Simulation summary

* Hf3Se2S3Te, sheet: LDA (remark: doubtful: it includes the strain energy of another functional's geometry) E_mix (reference: Hf3Se5Te and Hf3S5Te sheets of the same type) -0.834 meV/atom
* Hf3Se4STe, atomically thin sheet: PBE (remark: doubtful: the cell and its end members may not have kept one structure) E_mix (reference: Hf3Se5Te and Hf3S5Te sheets of the same type) 0.004 meV/atom
* Hf3SeS4Te, sheet: PBE (remark: doubtful: the cell and its end members may not have kept one structure) E_mix (reference: Hf3Se5Te and Hf3S5Te sheets of the same type) -0.260 meV/atom